Simulation summary

## low-density a-InGaZnO$_{4}$ (ρ = 4.75 g/cm³), Ga atom (bonded to 4 O at 1.78 to 1.93 Å), quenched structure 3, no defects
r2SCAN with semicore states results
remark: such values missed their lab check; a learned potential made the glass
C_Q(⁷¹Ga): 27.7 MHz